Calculated properties

When Ni₃P₂Sc (#12) is calculated with r²SCAN, the real part of the dielectric function at 633 nm is 3.2 and the imaginary part of the dielectric function at 633 nm is 18.